Computed values

A neutral Sb_Ir center in LaIrSbO [#129] (32-atom supercell) was studied in optB88-vdW, where its near-Fermi-level density of states (DOS, window half-width ≈ 0.4 eV) equals 0.314 states/eV per atom.
A Te_P center (4-fold site) in lithium monophosphide [#14] (1 in every 32 substituted) was studied in DD-PBE0, where its theoretical largest energy gap near the Fermi level equals 0.701 eV, its theoretical ε(lowest unoccupied) − ε(highest occupied) equals 0.701 eV, its net spin magnetization integrated over the cell equals 1 Bohr magnetons and its highest spin magnetic moment among all atomic sites equals 0.225 Bohr magnetons.
Within MS-PBEl, a neutral Ge_i center in Sr2Au4ZnGe3 [#115] (30-atom supercell) is found to have a near-Fermi-level density of states (DOS, window half-width ≈ 0.4 eV) of 0.354 states/eV per atom.
A 2D slab of zinc molybdate [#15] (2-layer stack) was studied in rVV10, where its cleavage energy Ecl equals 0.45 J/m².